| compound | symmetry | case | method | result |
|---|---|---|---|---|
| D022 TaPd3 | #139 | +1.2% [100] uniaxial strain | HSE06 | calculated E_g 0.00 eV |
| ordered Na2AgBr1.5Cl1.5 | #38 | - | PET-OMat-S+D3(BJ) (machine-learned potential) | shear modulus (VRH average) 13.65 GPa; polycrystalline Young's modulus (Hill) 35.77 GPa; highest Gamma-point phonon wavenumber of the calculated cell 198.8 cm^-1; E_mix (ref. Na2AgCl3 and Na2AgBr3, both I4/mmm) 6.491 meV/atom; Hill-averaged Poisson ratio 0.310; speed of sound (longitudinal, polycrystalline) 3.561 km s⁻¹ |